Calculated properties

Formula & Space group & System & Functional & Result \\
\hline
β-sodium aluminum dioxide & - & - & a fit to the RPA's screening (on r²SCAN's bands) & inverse screening radius 1.34 Å⁻¹ \\
(1 0 2) tetragonal HgZn3Te4 surface & I-42m, No. 121 & - & the study of adsorption in HSE06+D4 (starting from r²SCAN+rVV10's structures) & E_ads(O) from HSE06+D4 1.90 eV; E_ads(S) from HSE06+D4 0.48 eV; oxygen adsorption energy minus sulfur adsorption energy using HSE06 with the D4 dispersion correction 1.416 eV \\
vasilite (Pd16S7) & - & (1 1 0) surface plane & r2SCAN & surface energy 1.07 J/m² \\
orthorhombic Li4Ho3Sn4 & Immm, No. 71 & - & r2SCAN & ρ_calc 6.86 g/cc; energy relative to competing phases -3 meV atom⁻¹; density of states at the Fermi energy 0.23 per eV per atom \\